Task: estimate the r2SCAN result for AtLi (No. 225).
Answer: calculated density 5.95 g/cm³ and energy relative to competing phases 16 meV/atom

Q: What does r2SCAN+rVV10 give for As4CrMg5 (No. 156)?
A: The V/N is 20.2 Å³/atom.

Task: estimate the r2SCAN+rVV10 result for As2BiMg3P (No. 12).
Answer: total magnetic moment per atom 0.00 μB per atom

Q: What does r2SCAN give for Ag2HfO3 (No. 157)?
A: The computed energy band gap is 1.25 eV.

Q: What does HSE06 give for GdSI (Pmmn)?
A: The computed energy band gap is 3.54 eV.

Q: What does r2SCAN+U give for CoO (P42/mnm)?
A: The maximum spin polarization of the current over all directions is 0.00 %, the maximum altermagnetic spin splitting is 0.00 eV, the average AM spin splitting is 0.000 eV and the energy of the lowest non-altermagnetic order relative to the lowest altermagnetic order is -17.3 meV per magnetic atom.

Q: What does r2SCAN+U give for alpha-Cu2O7V2?
A: The total magnetic moment per atom is 0.00 μB per atom.

Task: estimate the r2SCAN+U result for AlV2O4 (Imma).
Answer: calculated density 4.63 g/cm³ and energy relative to competing phases 176 meV/atom